When the complex formed by a Si vacancy and Si-site vanadium in 4H-silicon carbide [P6<sub>3</sub>mc, No. 186] (4H, charge state -1, S = 1, Si(h) and Si(k) sites, approx. Cs symmetry) is calculated with r2SCAN on HSE06 geometries, the net spin on all the C atoms is 1.99 electrons, the net spin on all the Si atoms is 0.07 electrons and the net spin on all the V atoms is -0.06 electrons.